PBEsol ΔSCF on r2SCAN geometries gives a W atom (bonded to 2 O at 2.07 to 2.20 Å and 6 W at 2.52 to 3.19 Å; 2.1 Å from the defect's centre; in the electrode's outer plane that the polarization points away from) at an O vacancy (1.4 Å outside the electrode's outer plane that the polarization points away from) in a stack of orthorhombic Hf0.5Zr0.5O2 between W(001) electrodes with 6.0 more O per nm² (remark: atoms' shifts narrowly missed their lab check; one small model of the interface; the stack has a lower, rebuilt form; atoms move off their sites; the defect has rebonded away from its first site) a W 4f CLS vs. the same atom with the defect absent of -0.08 eV, an initial-state W 4f binding energy shift relative to the same atom in the defect-free structure of -0.01 eV and a final-state contribution to the W 4f core-level shift relative to the same atom without the defect of -0.07 eV.
r2SCAN predicts that Be on Al's site next to interstitial H in zinc-blende AlAs [F-43m] (charge 0, C3v symmetry, local vibrational mode: the 5th highest of 5, in a phonon gap) (remark: its lab check passed, but had no case like this) has a harmonic vibrational frequency of 296 cm⁻¹.